| compound | space group | functional | ΔH<sub>mix</sub> relative to BSi<sub>2</sub>P (I-42d) and BGe<sub>2</sub>P (I-42d) [meV atom⁻¹] |
|---|---|---|---|
| B2 Ge3 P2 Si1 | C2, no. 5 | MS-PBEl | 0.568 |
| B1 Ge1 P1 Si1 | Cc, no. 9 | WC | 0.265 |